Au₈Ge (space group I4/mmm, tetragonal)
functional: r2SCAN meta-GGA
unit cell dimension a: 8.788 Å
unit cell dimension c: 4.106 Å
density: 17.26 g/cm^3
average nearest-neighbor distance: 2.912 Å
minimum distance between any two atoms: 2.909 Å